Si2TeS3 (space group C2); AM05; volume 25.8 Å³/atom